First-principles data

| Formula | Symmetry | Functional | Result |
|---|---|---|---|
| Zr₃Cu₂Si₄ | C2/m, no. 12 | DFT-r2SCAN | field gradient Vzz (Cu) -2.55 ×10²¹ V/m²; field gradient's asymmetry (Cu) 0.77; quadrupole coupling size (Cu) 13.6 MHz; highest NQR line (Cu) 7.42 MHz |
| Ba₄Mg₃Ga | P4/mmm, no. 123 | DFT-r2SCAN | field gradient Vzz (Ga) -2.04 ×10²¹ V/m²; field gradient's asymmetry (Ga) 0.00; quadrupole coupling size (Ga) 8.42 MHz; highest NQR line (Ga) 4.21 MHz |
| Tl₂PdI₂Br₄ | C2/m, no. 12 | r2SCAN+rVV10 | field gradient Vzz (Br) 47.9 ×10²¹ V/m²; field gradient's asymmetry (Br) 0.12; quadrupole coupling size (Br) 358 MHz; highest NQR line (Br) 179 MHz |
| C₁₄H₁₃Ag₂NO₅P₂ | P1̄, no. 2 | r2SCAN+rVV10 | field gradient Vzz (N) -5.69 ×10²¹ V/m²; field gradient's asymmetry (N) 0.03; quadrupole coupling size (N) 2.81 MHz; highest NQR line (N) 2.13 MHz |
| RbFeS2 | Immm | r2SCAN+rVV10 | field gradient Vzz (Rb) 4.07 ×10²¹ V/m²; field gradient's asymmetry (Rb) 0.09; quadrupole coupling size (Rb) 13.1 MHz; highest NQR line (Rb) 6.58 MHz; field gradient Vzz (Fe) -2.42 ×10²¹ V/m²; field gradient's asymmetry (Fe) 0.18 |
| Ba3Sr2Cu | C2/m | DFT-r2SCAN | field gradient Vzz (Sr) -1.55 ×10²¹ V/m²; field gradient's asymmetry (Sr) 0.78; quadrupole coupling size (Sr) 11.4 MHz; highest NQR line (Sr) 1.80 MHz; field gradient Vzz (Cu) 0.88 ×10²¹ V/m²; field gradient's asymmetry (Cu) 0.79 |
| CaCo₄B₄ | P4₂/n, no. 86 | DFT-r2SCAN | field gradient Vzz (Ca) 5.17 ×10²¹ V/m²; field gradient's asymmetry (Ca) 0.04; quadrupole coupling size (Ca) 5.10 MHz; highest NQR line (Ca) 1.09 MHz; field gradient Vzz (Co) 1.71 ×10²¹ V/m²; field gradient's asymmetry (Co) 0.59 |
| Ca₂LaSb₂ | P3̄m1, no. 164 | r2SCAN+rVV10 | field gradient Vzz (La) 0.26 ×10²¹ V/m²; field gradient's asymmetry (La) 0.00; quadrupole coupling size (La) 1.32 MHz; highest NQR line (La) 0.283 MHz; field gradient Vzz (Ca) 0.28 ×10²¹ V/m²; field gradient's asymmetry (Ca) 0.00 |